1. CaCo2O4 (Pnma, orthorhombic): DFT-r2SCAN lattice thermal conductivity along a at 300 K by the Boltzmann equation in r2SCAN 18.23 W/(m K), lattice thermal conductivity along b at 300 K by the Boltzmann equation in r2SCAN 49.36 W/(m K), lattice thermal conductivity along c at 300 K by the Boltzmann equation in r2SCAN 19.14 W/(m K), free path beyond which half of the heat is carried at 300 K by the Boltzmann equation in r2SCAN 57.7 nm, mean lattice thermal conductivity with one isotope of each element at 300 K by the Boltzmann equation in r2SCAN 29.31 W/(m K), share of the heat-carrying phonons' scattering that is by four-phonon collisions at 300 K by the Boltzmann equation in r2SCAN 2.8 %
2. Ga2S2Te (I4_1md, tetragonal): DFT-r2SCAN lattice thermal conductivity along a at 300 K by the Boltzmann equation in r2SCAN 4.31 W/(m K), lattice thermal conductivity along b at 300 K by the Boltzmann equation in r2SCAN 4.31 W/(m K), lattice thermal conductivity along c at 300 K by the Boltzmann equation in r2SCAN 4.51 W/(m K), free path beyond which half of the heat is carried at 300 K by the Boltzmann equation in r2SCAN 221.9 nm, mean lattice thermal conductivity with one isotope of each element at 300 K by the Boltzmann equation in r2SCAN 4.45 W/(m K), share of the heat-carrying phonons' scattering that is by four-phonon collisions at 300 K by the Boltzmann equation in r2SCAN 11.0 %
3. MgHgSi2P4 (I-4): DFT-r2SCAN lattice thermal conductivity along a at 300 K by the Boltzmann equation in r2SCAN 7.40 W/(m K), lattice thermal conductivity along b at 300 K by the Boltzmann equation in r2SCAN 7.40 W/(m K), lattice thermal conductivity along c at 300 K by the Boltzmann equation in r2SCAN 6.90 W/(m K), free path beyond which half of the heat is carried at 300 K by the Boltzmann equation in r2SCAN 178.3 nm, mean lattice thermal conductivity with one isotope of each element at 300 K by the Boltzmann equation in r2SCAN 7.33 W/(m K), share of the heat-carrying phonons' scattering that is by four-phonon collisions at 300 K by the Boltzmann equation in r2SCAN 15.3 %
4. Ba2H10Mg3 (C2/m, monoclinic): DFT-r2SCAN lattice thermal conductivity along a at 300 K by the Boltzmann equation in r2SCAN 4.13 W/(m K), lattice thermal conductivity along b at 300 K by the Boltzmann equation in r2SCAN 5.36 W/(m K), lattice thermal conductivity along c at 300 K by the Boltzmann equation in r2SCAN 2.95 W/(m K), free path beyond which half of the heat is carried at 300 K by the Boltzmann equation in r2SCAN 66.1 nm, mean lattice thermal conductivity with one isotope of each element at 300 K by the Boltzmann equation in r2SCAN 4.48 W/(m K), share of the heat-carrying phonons' scattering that is by four-phonon collisions at 300 K by the Boltzmann equation in r2SCAN 8.0 %
5. Hg2O4Pb (C2/m, monoclinic): DFT-r2SCAN lattice thermal conductivity along a at 300 K by the Boltzmann equation in r2SCAN 10.37 W/(m K), lattice thermal conductivity along b at 300 K by the Boltzmann equation in r2SCAN 5.78 W/(m K), lattice thermal conductivity along c at 300 K by the Boltzmann equation in r2SCAN 4.71 W/(m K), free path beyond which half of the heat is carried at 300 K by the Boltzmann equation in r2SCAN 35.4 nm, mean lattice thermal conductivity with one isotope of each element at 300 K by the Boltzmann equation in r2SCAN 6.60 W/(m K), share of the heat-carrying phonons' scattering that is by four-phonon collisions at 300 K by the Boltzmann equation in r2SCAN 9.8 %
6. 2H-LiNbSe2: r²SCAN+rVV10 lattice thermal conductivity along a at 300 K by the Boltzmann equation in r2SCAN 13.51 W/(m K), lattice thermal conductivity along b at 300 K by the Boltzmann equation in r2SCAN 13.51 W/(m K), lattice thermal conductivity along c at 300 K by the Boltzmann equation in r2SCAN 2.86 W/(m K), free path beyond which half of the heat is carried at 300 K by the Boltzmann equation in r2SCAN 29.0 nm, mean lattice thermal conductivity with one isotope of each element at 300 K by the Boltzmann equation in r2SCAN 10.57 W/(m K), share of the heat-carrying phonons' scattering that is by four-phonon collisions at 300 K by the Boltzmann equation in r2SCAN 7.5 %
7. BeMgTe2 (I-42d, tetragonal): r²SCAN+rVV10 lattice thermal conductivity along a at 300 K by the Boltzmann equation in r2SCAN 15.97 W/(m K), lattice thermal conductivity along b at 300 K by the Boltzmann equation in r2SCAN 15.97 W/(m K), lattice thermal conductivity along c at 300 K by the Boltzmann equation in r2SCAN 14.19 W/(m K), free path beyond which half of the heat is carried at 300 K by the Boltzmann equation in r2SCAN 91.6 nm, mean lattice thermal conductivity with one isotope of each element at 300 K by the Boltzmann equation in r2SCAN 17.45 W/(m K), share of the heat-carrying phonons' scattering that is by four-phonon collisions at 300 K by the Boltzmann equation in r2SCAN 14.0 %
8. AlCu2GaSe4 (I-4, tetragonal): DFT-r2SCAN lattice thermal conductivity along a at 300 K by the Boltzmann equation in r2SCAN 6.78 W/(m K), lattice thermal conductivity along b at 300 K by the Boltzmann equation in r2SCAN 6.78 W/(m K), lattice thermal conductivity along c at 300 K by the Boltzmann equation in r2SCAN 6.85 W/(m K), free path beyond which half of the heat is carried at 300 K by the Boltzmann equation in r2SCAN 238.1 nm, mean lattice thermal conductivity with one isotope of each element at 300 K by the Boltzmann equation in r2SCAN 6.85 W/(m K), share of the heat-carrying phonons' scattering that is by four-phonon collisions at 300 K by the Boltzmann equation in r2SCAN 14.3 %
9. MoO12Sc6 (R-3, rhombohedral): DFT-r2SCAN lattice thermal conductivity along a at 300 K by the Boltzmann equation in r2SCAN 4.43 W/(m K), lattice thermal conductivity along b at 300 K by the Boltzmann equation in r2SCAN 4.43 W/(m K), lattice thermal conductivity along c at 300 K by the Boltzmann equation in r2SCAN 6.18 W/(m K), free path beyond which half of the heat is carried at 300 K by the Boltzmann equation in r2SCAN 39.1 nm, mean lattice thermal conductivity with one isotope of each element at 300 K by the Boltzmann equation in r2SCAN 5.02 W/(m K), share of the heat-carrying phonons' scattering that is by four-phonon collisions at 300 K by the Boltzmann equation in r2SCAN 10.6 %
10. LaTe2Tl (R-3m, rhombohedral): r²SCAN+rVV10 lattice thermal conductivity along a at 300 K by the Boltzmann equation in r2SCAN 1.25 W/(m K), lattice thermal conductivity along b at 300 K by the Boltzmann equation in r2SCAN 1.25 W/(m K), lattice thermal conductivity along c at 300 K by the Boltzmann equation in r2SCAN 0.99 W/(m K), free path beyond which half of the heat is carried at 300 K by the Boltzmann equation in r2SCAN 17.8 nm, mean lattice thermal conductivity with one isotope of each element at 300 K by the Boltzmann equation in r2SCAN 1.17 W/(m K), share of the heat-carrying phonons' scattering that is by four-phonon collisions at 300 K by the Boltzmann equation in r2SCAN 16.0 %
11. O6Pd3Sr (Cmmm, orthorhombic): DFT-r2SCAN (remark: without scattering by electrons) lattice thermal conductivity along a at 300 K by the Boltzmann equation in r2SCAN 35.57 W/(m K), lattice thermal conductivity along b at 300 K by the Boltzmann equation in r2SCAN 33.54 W/(m K), lattice thermal conductivity along c at 300 K by the Boltzmann equation in r2SCAN 36.87 W/(m K), mean lattice thermal conductivity with one isotope of each element at 300 K by the Boltzmann equation in r2SCAN 36.68 W/(m K), lattice thermal conductivity in r2SCAN at 300 K in the best direction 36.87 W/(m K)
12. InGaAl2O6 (C2/c): DFT-r2SCAN lattice thermal conductivity along a at 300 K by the Boltzmann equation in r2SCAN 5.83 W/(m K), lattice thermal conductivity along b at 300 K by the Boltzmann equation in r2SCAN 5.40 W/(m K), lattice thermal conductivity along c at 300 K by the Boltzmann equation in r2SCAN 7.48 W/(m K), free path beyond which half of the heat is carried at 300 K by the Boltzmann equation in r2SCAN 48.4 nm, mean lattice thermal conductivity with one isotope of each element at 300 K by the Boltzmann equation in r2SCAN 6.32 W/(m K), share of the heat-carrying phonons' scattering that is by four-phonon collisions at 300 K by the Boltzmann equation in r2SCAN 5.4 %
13. sulvanite copper niobium selenide (P-43m, cubic): DFT-r2SCAN lattice thermal conductivity along a at 300 K by the Boltzmann equation in r2SCAN 5.61 W/(m K), lattice thermal conductivity along b at 300 K by the Boltzmann equation in r2SCAN 5.61 W/(m K), lattice thermal conductivity along c at 300 K by the Boltzmann equation in r2SCAN 5.61 W/(m K), free path beyond which half of the heat is carried at 300 K by the Boltzmann equation in r2SCAN 91.8 nm, mean lattice thermal conductivity with one isotope of each element at 300 K by the Boltzmann equation in r2SCAN 5.70 W/(m K), share of the heat-carrying phonons' scattering that is by four-phonon collisions at 300 K by the Boltzmann equation in r2SCAN 11.5 %
14. AgGaSe4Sn (I-4, tetragonal): DFT-r2SCAN lattice thermal conductivity along a at 300 K by the Boltzmann equation in r2SCAN 2.01 W/(m K), lattice thermal conductivity along b at 300 K by the Boltzmann equation in r2SCAN 2.01 W/(m K), lattice thermal conductivity along c at 300 K by the Boltzmann equation in r2SCAN 2.25 W/(m K), free path beyond which half of the heat is carried at 300 K by the Boltzmann equation in r2SCAN 69.2 nm, mean lattice thermal conductivity with one isotope of each element at 300 K by the Boltzmann equation in r2SCAN 2.11 W/(m K), share of the heat-carrying phonons' scattering that is by four-phonon collisions at 300 K by the Boltzmann equation in r2SCAN 20.4 %
15. Cl5Cs2Ni (P4/mmm, tetragonal): DFT-r2SCAN (remark: without scattering by spins) lattice thermal conductivity along a at 300 K by the Boltzmann equation in r2SCAN 0.46 W/(m K), lattice thermal conductivity along b at 300 K by the Boltzmann equation in r2SCAN 0.46 W/(m K), lattice thermal conductivity along c at 300 K by the Boltzmann equation in r2SCAN 0.88 W/(m K), mean lattice thermal conductivity with one isotope of each element at 300 K by the Boltzmann equation in r2SCAN 0.60 W/(m K), lattice thermal conductivity in its best direction at 300 K by the Boltzmann equation in r2SCAN 0.88 W/(m K)
16. Ge3LiSbTe5 (R3m, rhombohedral): r²SCAN+rVV10 lattice thermal conductivity along a at 300 K by the Boltzmann equation in r2SCAN 1.26 W/(m K), lattice thermal conductivity along b at 300 K by the Boltzmann equation in r2SCAN 1.26 W/(m K), lattice thermal conductivity along c at 300 K by the Boltzmann equation in r2SCAN 0.48 W/(m K), free path beyond which half of the heat is carried at 300 K by the Boltzmann equation in r2SCAN 6.7 nm, mean lattice thermal conductivity with one isotope of each element at 300 K by the Boltzmann equation in r2SCAN 1.00 W/(m K), share of the heat-carrying phonons' scattering that is by four-phonon collisions at 300 K by the Boltzmann equation in r2SCAN 14.2 %
17. BiS3Sc (R3c, rhombohedral): r²SCAN+rVV10 lattice thermal conductivity along a at 300 K by the Boltzmann equation in r2SCAN 2.40 W/(m K), lattice thermal conductivity along b at 300 K by the Boltzmann equation in r2SCAN 2.40 W/(m K), lattice thermal conductivity along c at 300 K by the Boltzmann equation in r2SCAN 2.98 W/(m K), free path beyond which half of the heat is carried at 300 K by the Boltzmann equation in r2SCAN 59.5 nm, mean lattice thermal conductivity with one isotope of each element at 300 K by the Boltzmann equation in r2SCAN 2.59 W/(m K), share of the heat-carrying phonons' scattering that is by four-phonon collisions at 300 K by the Boltzmann equation in r2SCAN 8.7 %
18. AlSeSi (R-3m, rhombohedral): r²SCAN+D4 lattice thermal conductivity along a at 300 K by the Boltzmann equation in r2SCAN 41.46 W/(m K), lattice thermal conductivity along b at 300 K by the Boltzmann equation in r2SCAN 41.46 W/(m K), lattice thermal conductivity along c at 300 K by the Boltzmann equation in r2SCAN 2.26 W/(m K), share of the heat-carrying phonons' scattering that is by four-phonon collisions at 300 K by the Boltzmann equation in r2SCAN 6.9 %, free path beyond which half of the heat is carried at 300 K by the Boltzmann equation in r2SCAN 116.2 nm, mean lattice thermal conductivity with one isotope of each element at 300 K by the Boltzmann equation in r2SCAN 31.24 W/(m K)
19. AgGaTe3Zn (Cm, monoclinic): r²SCAN+rVV10 lattice thermal conductivity along a at 300 K by the Boltzmann equation in r2SCAN 2.70 W/(m K), lattice thermal conductivity along b at 300 K by the Boltzmann equation in r2SCAN 3.45 W/(m K), lattice thermal conductivity along c at 300 K by the Boltzmann equation in r2SCAN 2.56 W/(m K), free path beyond which half of the heat is carried at 300 K by the Boltzmann equation in r2SCAN 72.3 nm, mean lattice thermal conductivity with one isotope of each element at 300 K by the Boltzmann equation in r2SCAN 2.97 W/(m K), share of the heat-carrying phonons' scattering that is by four-phonon collisions at 300 K by the Boltzmann equation in r2SCAN 24.6 %
20. AgCuIn2Te2Se2 (C2): r²SCAN+rVV10 lattice thermal conductivity along a at 300 K by the Boltzmann equation in r2SCAN 2.11 W/(m K), lattice thermal conductivity along b at 300 K by the Boltzmann equation in r2SCAN 1.82 W/(m K), lattice thermal conductivity along c at 300 K by the Boltzmann equation in r2SCAN 2.28 W/(m K), free path beyond which half of the heat is carried at 300 K by the Boltzmann equation in r2SCAN 75.7 nm, mean lattice thermal conductivity with one isotope of each element at 300 K by the Boltzmann equation in r2SCAN 2.08 W/(m K), share of the heat-carrying phonons' scattering that is by four-phonon collisions at 300 K by the Boltzmann equation in r2SCAN 26.0 %
21. GeS4Zn2 (I-42m, tetragonal): DFT-r2SCAN lattice thermal conductivity along a at 300 K by the Boltzmann equation in r2SCAN 10.40 W/(m K), lattice thermal conductivity along b at 300 K by the Boltzmann equation in r2SCAN 10.40 W/(m K), lattice thermal conductivity along c at 300 K by the Boltzmann equation in r2SCAN 16.87 W/(m K), free path beyond which half of the heat is carried at 300 K by the Boltzmann equation in r2SCAN 155.4 nm, mean lattice thermal conductivity with one isotope of each element at 300 K by the Boltzmann equation in r2SCAN 13.14 W/(m K), share of the heat-carrying phonons' scattering that is by four-phonon collisions at 300 K by the Boltzmann equation in r2SCAN 9.6 %
22. γ-indium(III) selenide: r²SCAN+rVV10 lattice thermal conductivity along a at 300 K by the Boltzmann equation in r2SCAN 1.28 W/(m K), lattice thermal conductivity along b at 300 K by the Boltzmann equation in r2SCAN 1.28 W/(m K), lattice thermal conductivity along c at 300 K by the Boltzmann equation in r2SCAN 1.26 W/(m K), free path beyond which half of the heat is carried at 300 K by the Boltzmann equation in r2SCAN 65.7 nm, mean lattice thermal conductivity with one isotope of each element at 300 K by the Boltzmann equation in r2SCAN 1.29 W/(m K), share of the heat-carrying phonons' scattering that is by four-phonon collisions at 300 K by the Boltzmann equation in r2SCAN 8.6 % [experimental value: In2Se3 (α): thermal conductivity = 1.05 W/(m K) (300 K); In2Se3 (β, R-3m): thermal conductivity = 60 W/(m K) (in the basal plane, 35 nm thick layer, micro-Raman with FEA)]
23. Mg(OH)F (magnesium hydroxyfluoride) (Pnma, orthorhombic): DFT-r2SCAN lattice thermal conductivity along a at 300 K by the Boltzmann equation in r2SCAN 8.57 W/(m K), lattice thermal conductivity along b at 300 K by the Boltzmann equation in r2SCAN 14.85 W/(m K), lattice thermal conductivity along c at 300 K by the Boltzmann equation in r2SCAN 6.75 W/(m K), free path beyond which half of the heat is carried at 300 K by the Boltzmann equation in r2SCAN 17.6 nm, mean lattice thermal conductivity with one isotope of each element at 300 K by the Boltzmann equation in r2SCAN 10.14 W/(m K), share of the heat-carrying phonons' scattering that is by four-phonon collisions at 300 K by the Boltzmann equation in r2SCAN 20.9 %
24. ordered ZnTe0.5Se0.5 (P3m1, trigonal): r²SCAN+rVV10 lattice thermal conductivity along a at 300 K by the Boltzmann equation in r2SCAN 11.68 W/(m K), lattice thermal conductivity along b at 300 K by the Boltzmann equation in r2SCAN 11.68 W/(m K), lattice thermal conductivity along c at 300 K by the Boltzmann equation in r2SCAN 10.64 W/(m K), free path beyond which half of the heat is carried at 300 K by the Boltzmann equation in r2SCAN 87.3 nm, mean lattice thermal conductivity with one isotope of each element at 300 K by the Boltzmann equation in r2SCAN 11.89 W/(m K), share of the heat-carrying phonons' scattering that is by four-phonon collisions at 300 K by the Boltzmann equation in r2SCAN 18.1 %
25. MgZn3S4 (P-43m): r²SCAN+rVV10 lattice thermal conductivity along a at 300 K by the Boltzmann equation in r2SCAN 20.88 W/(m K), lattice thermal conductivity along b at 300 K by the Boltzmann equation in r2SCAN 20.88 W/(m K), lattice thermal conductivity along c at 300 K by the Boltzmann equation in r2SCAN 20.88 W/(m K), free path beyond which half of the heat is carried at 300 K by the Boltzmann equation in r2SCAN 283.7 nm, mean lattice thermal conductivity with one isotope of each element at 300 K by the Boltzmann equation in r2SCAN 21.85 W/(m K), share of the heat-carrying phonons' scattering that is by four-phonon collisions at 300 K by the Boltzmann equation in r2SCAN 13.7 %
26. Sr2Sc2O5 (Pbam): DFT-r2SCAN lattice thermal conductivity along a at 300 K by the Boltzmann equation in r2SCAN 2.66 W/(m K), lattice thermal conductivity along b at 300 K by the Boltzmann equation in r2SCAN 2.36 W/(m K), lattice thermal conductivity along c at 300 K by the Boltzmann equation in r2SCAN 2.70 W/(m K), free path beyond which half of the heat is carried at 300 K by the Boltzmann equation in r2SCAN 4.9 nm, mean lattice thermal conductivity with one isotope of each element at 300 K by the Boltzmann equation in r2SCAN 2.58 W/(m K), share of the heat-carrying phonons' scattering that is by four-phonon collisions at 300 K by the Boltzmann equation in r2SCAN 11.9 %
27. K2NaAlAs2 (Ibam): DFT-r2SCAN lattice thermal conductivity along a at 300 K by the Boltzmann equation in r2SCAN 2.06 W/(m K), lattice thermal conductivity along b at 300 K by the Boltzmann equation in r2SCAN 1.23 W/(m K), lattice thermal conductivity along c at 300 K by the Boltzmann equation in r2SCAN 3.20 W/(m K), free path beyond which half of the heat is carried at 300 K by the Boltzmann equation in r2SCAN 17.0 nm, mean lattice thermal conductivity with one isotope of each element at 300 K by the Boltzmann equation in r2SCAN 2.17 W/(m K), share of the heat-carrying phonons' scattering that is by four-phonon collisions at 300 K by the Boltzmann equation in r2SCAN 10.9 %
28. SrZnPF (P4/nmm): DFT-r2SCAN lattice thermal conductivity along a at 300 K by the Boltzmann equation in r2SCAN 6.75 W/(m K), lattice thermal conductivity along b at 300 K by the Boltzmann equation in r2SCAN 6.75 W/(m K), lattice thermal conductivity along c at 300 K by the Boltzmann equation in r2SCAN 4.48 W/(m K), free path beyond which half of the heat is carried at 300 K by the Boltzmann equation in r2SCAN 31.8 nm, mean lattice thermal conductivity with one isotope of each element at 300 K by the Boltzmann equation in r2SCAN 6.07 W/(m K), share of the heat-carrying phonons' scattering that is by four-phonon collisions at 300 K by the Boltzmann equation in r2SCAN 8.0 %
29. BaCF2O3Zn (P6_3/m, hexagonal): DFT-r2SCAN lattice thermal conductivity along a at 300 K by the Boltzmann equation in r2SCAN 1.82 W/(m K), lattice thermal conductivity along b at 300 K by the Boltzmann equation in r2SCAN 1.82 W/(m K), lattice thermal conductivity along c at 300 K by the Boltzmann equation in r2SCAN 1.97 W/(m K), free path beyond which half of the heat is carried at 300 K by the Boltzmann equation in r2SCAN 11.3 nm, mean lattice thermal conductivity with one isotope of each element at 300 K by the Boltzmann equation in r2SCAN 1.88 W/(m K), share of the heat-carrying phonons' scattering that is by four-phonon collisions at 300 K by the Boltzmann equation in r2SCAN 12.0 %
30. wurtzite magnesium selenide: DFT-r2SCAN lattice thermal conductivity along a at 300 K by the Boltzmann equation in r2SCAN 23.56 W/(m K), lattice thermal conductivity along b at 300 K by the Boltzmann equation in r2SCAN 23.56 W/(m K), lattice thermal conductivity along c at 300 K by the Boltzmann equation in r2SCAN 27.61 W/(m K), free path beyond which half of the heat is carried at 300 K by the Boltzmann equation in r2SCAN 86.7 nm, mean lattice thermal conductivity with one isotope of each element at 300 K by the Boltzmann equation in r2SCAN 27.49 W/(m K), share of the heat-carrying phonons' scattering that is by four-phonon collisions at 300 K by the Boltzmann equation in r2SCAN 18.4 %
31. AgAlMg2S4 (I-42m, tetragonal): r²SCAN+rVV10 lattice thermal conductivity along a at 300 K by the Boltzmann equation in r2SCAN 3.79 W/(m K), lattice thermal conductivity along b at 300 K by the Boltzmann equation in r2SCAN 3.79 W/(m K), lattice thermal conductivity along c at 300 K by the Boltzmann equation in r2SCAN 3.77 W/(m K), free path beyond which half of the heat is carried at 300 K by the Boltzmann equation in r2SCAN 41.5 nm, mean lattice thermal conductivity with one isotope of each element at 300 K by the Boltzmann equation in r2SCAN 3.83 W/(m K), share of the heat-carrying phonons' scattering that is by four-phonon collisions at 300 K by the Boltzmann equation in r2SCAN 22.6 %
32. Al4As4CdSe (R3m, rhombohedral): DFT-r2SCAN lattice thermal conductivity along a at 300 K by the Boltzmann equation in r2SCAN 21.21 W/(m K), lattice thermal conductivity along b at 300 K by the Boltzmann equation in r2SCAN 21.21 W/(m K), lattice thermal conductivity along c at 300 K by the Boltzmann equation in r2SCAN 5.53 W/(m K), free path beyond which half of the heat is carried at 300 K by the Boltzmann equation in r2SCAN 80.5 nm, mean lattice thermal conductivity with one isotope of each element at 300 K by the Boltzmann equation in r2SCAN 16.12 W/(m K), share of the heat-carrying phonons' scattering that is by four-phonon collisions at 300 K by the Boltzmann equation in r2SCAN 15.7 %